According to DFT (r2SCAN), an O atom (bonded to 2 In and 2 Ga; 2.59 Å from the defect) at an O vacancy holding two H (charge 0; as two H on metals; the missing O was bonded to 2 In and 1 Zn; nearest metals In at 2.0 Å, Zn at 2.1 Å, In at 2.1 Å, Zn at 3.6 Å and Zn at 3.6 Å) in InGaZnO4 (amorphous, low density, 5.53 g/cm³) (remark: not checked against measurements; a learned potential made the glass; with the core hole its sign may differ) has an initial-state ΔBE(O 1s) vs. the O mean in the defect-free film of 0.07 eV and an initial-state oxygen 1s core-electron binding energy minus that of the same atom without the defect of 0.10 eV.